Computed values

Task: estimate the DFT-PBEsol result for diffusion of the pair of substitutional Ru and a vacancy on Cu sites along the (112)[1-10] symmetric tilt grain boundary in θ-CuAl2 (remark: not checked against measurements).
Answer: E_seg relative to the same defect in bulk CuAl2 (negative = bound) -1.54 eV